Compound  Space group  Case  Theory  E_vac − E_CBM [eV]
RbInBr₄ (0 1 0)  P2₁/c, no. 14  7.2 Å thick film  DFT-PBEsol  3.86